Calculated properties

| formula | space group | system | functional | remark | ¹⁷⁷Hf Fermi contact hyperfine interaction [MHz] | ¹⁷⁷Hf anisotropic hyperfine parameter b (A∥ = a + 2b) [MHz] |
|---|---|---|---|---|---|---|
| monoclinic HfO2 | P21/c | Nb on Hf's site next to Zr on Hf's site, charge 0, spin 1/2, about C1 symmetry, nucleus: Hf with 7 O at 2.04 to 2.24 Å, 3.41 Å from the atom with the most spin | DD-PBE0 on HSE06 geometries | hardly checked against measurements for such a metal; the isotropic part lacks core polarization | 20.3 | 0.47 |